slab model of the orthorhombic Pca21 ZrO2 (100) surface (free-standing, 6 cation layers), clean 1×2 slab, polar direction c, 1 V_O and 1 substitutional Zn on Zr sites per 51 Å² cell, dopants in cation layer 2 (surface = 1) | one-shot HSE06 on r2SCAN+rVV10 orbitals and geometries (remark: the same calculation in r2SCAN+rVV10 missed its lab check; the doped film is only metastable with the dopants in the middle; includes a rearrangement of a face with the dopants in the middle) | Zn dopant segregation energy from the center of the film (negative favors segregation): -0.758 eV per Zn
free-standing rutile (P42/mnm) SnO2(110) slab with 6 cation layers, 2×1, bare, 1 Zn for Sn and 1 O vacancy per cell (43 Å²), dopants in the cation layer just beneath the outermost one | LDA on r2SCAN+rVV10 geometries (remark: the same calculation in r2SCAN+rVV10 missed its lab check) | Zn dopant segregation energy from the center of the film (negative favors segregation): -0.082 eV per Zn
unsupported (-111) nanosheet comprising 6 cationic layers of m-Hf0.5Zr0.5O2 (P21/c), Hf/Zr alternating plane by plane, clean surfaces, 1 substitutional Zn at Hf sites with 1 O vacancy in a 44 Å² lateral cell, dopants in the surface cation layer | one-shot HSE06 on r2SCAN+rVV10 orbitals and geometries (remark: the same calculation in r2SCAN+rVV10 missed its lab check) | Zn dopant segregation energy from the center of the film (negative favors segregation): -1.740 eV per Zn